Computed values

1. InGa2AlO6 (R3), +2.4% biaxial strain in the (0001) plane, other dimensions held: PBEsol static dielectric constant ε0 16.5
2. Ga2Al2P3As (Amm2), +1.2% uniaxial strain along [010]: GLLB-SC calculated band-gap energy 2.19 eV